formula  space group  functional  mass density [g/cc]  average nearest-neighbor distance [Å]  unit-cell edge length a [Å]  unit-cell edge length c [Å]  average distance between In and its 7 nearest neighbours [Å]  measured
trigonal In₂O₃ (indium oxide)  P-3m1  GGA-PBEsol  7.461  2.160  3.427  6.075  2.305  In2O3 (D5_3, Ia-3): density = 7.179 g/cm³